| formula | symmetry | method | result |
|---|---|---|---|
| Ce3Ni2B2N3 | I4/mmm | r²SCAN | bulk modulus 159 GPa |
| monoclinic GaPtMg3 | No. 14 | r²SCAN | formation energy -0.50 eV/atom |
| Cs2CePd3F12 | R-3m | r²SCAN shifted to the HSE06 gap | onset of direct absorption at 1 per μm 3.19 eV; calculated onset above band gap 0.08 eV; onset of direct absorption at 10 per μm 3.35 eV; direct absorption at 589 nm 0.00 per μm; efficiency of an ideal solar cell 0.5 μm thick by direct absorption 2.7 % |
| orthorhombic Ni4Y3Ca3 | No. 38 | r²SCAN | mean Bader charge (Ca) 1.13 e; mean Bader charge (Y) 1.19 e; mean Bader charge (Ni) -1.74 e |
| CsTlSiTeSe2 | C2/m | r²SCAN+rVV10 | field gradient Vzz (Cs) 3.95 ×10²¹ V/m²; field gradient's asymmetry (Cs) 0.67; quadrupole coupling size (Cs) 0.327 MHz; highest NQR line (Cs) 0.067 MHz; field gradient Vzz (Tl) 17.5 ×10²¹ V/m²; field gradient's asymmetry (Tl) 0.90 |
| C12H11N5O6S | P-1 | r²SCAN+rVV10 | mean Bader charge (C) 0.50 e; mean Bader charge (H) 0.18 e; mean Bader charge (O) -1.02 e; mean Bader charge (N) -1.01 e; mean Bader charge (S) 3.22 e |
| orthorhombic CuSe3Br | No. 53 | r²SCAN | formation energy -0.19 eV/atom |
| tetragonal Ni4SrAs3 | No. 123 | r²SCAN | interband ε2 (0.5 eV) 81; interband ε2 (0.75 eV) 37; interband ε2 (1 eV) 25; interband ε2 (1.25 eV) 22; interband ε2 (1.5 eV) 19; interband ε2 (2 eV) 9.2 |
| orthorhombic Zn4PbSiTeO10 | No. 62 | r²SCAN | hole mass (along c) 2.9 m_e; hole mass (along a) 2.9 m_e; hole mass (along b) 28 m_e |
| monoclinic La6P2N | No. 14 | r²SCAN+rVV10 | electrons per atom (filled shells, La 5d) 2.0; band centre from the Fermi level (filled shells, La 5d) -1.72 eV; electrons per atom (filled shells, La 4f) 0.2; band centre from the Fermi level (filled shells, La 4f) -1.71 eV; electrons per atom (filled shells, P 3p) 3.7; band centre from the Fermi level (filled shells, P 3p) -2.81 eV |
| tetragonal Rh9RuV2 | No. 123 | r²SCAN | magnetic moment 0.00 μB/atom |
| RbAmO2 | P63/mmc | r²SCAN | colour CIELAB (L*) 46; colour CIELAB (a*) -2; colour CIELAB (b*) 2; colour CIELAB (C*) 3 |
| hexagonal BiAg2Sr2Sb | No. 187 | r²SCAN+rVV10 | formation energy -0.79 eV/atom |
| monoclinic ZrCe2Rb3S6 | No. 12 | r²SCAN+rVV10 | magnetic moment 0.25 μB/atom |
| tetragonal Al5CuZr | No. 123 | r²SCAN | shear modulus 49.0 GPa; Young's modulus 127 GPa; Poisson ratio 0.29; density 4.14 g/cm³; hydrostatic bulk modulus 101 GPa; universal anisotropy index 0.87 |
| Y2Cr4Ga3C3 | C2/c | r²SCAN | mean Bader basin volume (Y) 13.9 Å³; mean Bader basin volume (Cr) 10.5 Å³; mean Bader basin volume (Ga) 19.4 Å³; mean Bader basin volume (C) 11.7 Å³ |